Simulation summary

[the RPA on a second structure type (on r2SCAN's orbitals)] YPtSb (space group F-43m): RPA relative energy of the ZrBeSi-type structure = 147 meV per atom
[the RPA on a second structure type (on r2SCAN's orbitals)] cubic MgZnSn (space group F-43m): RPA relative energy of the ZrBeSi-type structure = 78 meV per atom, absolute value of ΔE_RPA relative to the ZrBeSi structure type = 78 meV per atom